DFT results

AgNiAu₃Sn (space group R3m)
functional: PET-OMat-S (machine-learned potential)
highest zone-centre vibration of the computed cell: 244.7 cm⁻¹

lutetium fluoride (space group P-3m1)
functional: PBEsol
remark: doubtful: two programs disagree under PBEsol
highest zone-centre vibration of the computed cell: 443.1 cm⁻¹

Ga₃AlSb₄ (space group Amm2)
functional: PBEsol
highest zone-centre vibration of the computed cell: 319.9 cm⁻¹

CdHgS₂ (space group P-4m2)
functional: r2SCAN
highest zone-centre vibration of the computed cell: 284.3 cm⁻¹
energy of mixing from CdS and HgS in the F-43m structure: 3.189 meV/atom

La₂Se₂Po (space group C2/m)
functional: PBEsol
highest zone-centre vibration of the computed cell: 173.5 cm⁻¹

CsH₂P (space group Amm2)
functional: r²SCAN+D3(BJ)
highest zone-centre vibration of the computed cell: 2320 cm⁻¹

ZrTi₃S₈ (space group R-3m)
functional: LDA
highest zone-centre vibration of the computed cell: 378.7 cm⁻¹

CsRbGeF₄Br₂ (space group I-4m2)
functional: r2SCAN
highest zone-centre vibration of the computed cell: 582.5 cm⁻¹
energy of mixing from Rb2GeF4Br2 and Cs2GeF4Br2 in the I4/mmm structure: 5.601 meV/atom